[HSE06+D3] CaOBr (space group C2/m), sheet, 3 layers: valence band maximum below the vacuum level = 8.3 eV
[HSE06] double perovskite Ca₂FeOsO₆, (010) facet, 8.3-Å-thick slab (remark: doubtful): valence band maximum below the vacuum level = 5.6 eV
[r2SCAN] Ga₄N₃P, (112̄0)-oriented slab, thickness ≈ 8 Å, indices referred to the ordered cell, Sb substituted for the outermost P: valence band maximum below the vacuum level = 4.9 eV
[r2SCAN+rVV10] NaO (space group Immm, orthorhombic), (010) facet, 9.7-Å-thick slab: valence band maximum below the vacuum level = 4.0 eV
[r2SCAN] WC-type ZrSe, (112̄0) facet, 21.2-Å-thick slab: valence band maximum below the vacuum level = 3.4 eV
[mBEEF] Li₂PtBr₆ (space group P3̄1m, trigonal), two-dimensional (2D) nanosheet, 1L: valence band maximum below the vacuum level = 7.7 eV
[r2SCAN] GeS2 (space group Fdd2), (100) surface, 11.9 Å film (remark: doubtful: the cells may differ in a second way, such as a distortion that only some of them made, so their differences needn't come from the stated change): valence band maximum below the vacuum level = 6.4 eV
[r2SCAN+rVV10] Ag₂AlBO₄ (space group I4̄, tetragonal), (100) facet, 4.8-Å-thick slab: valence band maximum below the vacuum level = 5.3 eV
[r2SCAN] LaYAsSb (space group R3m, rhombohedral), (112̄0) facet, 8.6-Å-thick slab: valence band maximum below the vacuum level = 3.8 eV
[LDA] SrSeO₃ (space group Pnma, orthorhombic), (100) facet, 6.2-Å-thick slab: valence band maximum below the vacuum level = 6.0 eV
[r2SCAN+D3(BJ)] HfTiSSe₃ (space group C2/m, monoclinic), two-dimensional (2D) nanosheet, 1L: valence band maximum below the vacuum level = 5.7 eV
[LDA] MgZn₄Se₅ (space group I4̄, tetragonal), (100) facet, 18.0-Å-thick slab: valence band maximum below the vacuum level = 5.7 eV
[r2SCAN] Ba₂SnBi₂ (space group Cmc2₁, orthorhombic), (100) facet, 4.7-Å-thick slab: valence band maximum below the vacuum level = 3.8 eV
[sX-LDA] KNaCdSnS₄ (space group I4̄, tetragonal), (100) facet, 17.4-Å-thick slab: valence band maximum below the vacuum level = 6.6 eV
[PBEsol] MgCd2Hg2Te5 (space group Imm2), (010) surface, 9.2 Å film: valence band maximum below the vacuum level = 5.2 eV
[mBEEF] ZrSnS4 (space group P21), (100) surface, 18.7 Å film: valence band maximum below the vacuum level = 7.0 eV